Simulation summary

Hf3SnO8 [P4/mmm, No. 123] by GGA-PBE => me* 0.36 m_0
Cr2MoO9 [Cmmm, No. 65] by r²SCAN (remark: doubtful: it includes the strain energy of another functional's geometry) => ΔHf -1.51 eV atom⁻¹
Sr2TiTaO6 [P4/mmm, No. 123] by PBE+rVV10L => density of states within about 0.2 eV of the Fermi energy 0.221 states/eV per atom
MgZnO2 [P-3m1, No. 164], uniaxial [11-20] strain of +1.2% by GGA-PBEsol => me* 0.30 m_0
GaB5N4As2 [P3m1, No. 156] by rev-vdW-DF2 => theoretical band gap 0.00 eV
β-NaS, (11-20) biaxial strain, ε = -1.5% by GGA-PBE => mh* (harmonic average over directions) 0.919 m_0
CaAlMn2Bi4 [Pmm2, No. 25] by GGA-PBEsol (remark: doubtful) => density of states within about 0.2 eV of the Fermi energy 0.616 states/eV per atom
AlBN2 [P-4m2, No. 115], (001) biaxial strain, ε = -2.4% by LDA (remark: doubtful) => mh* (harmonic average over directions) 0.838 m_0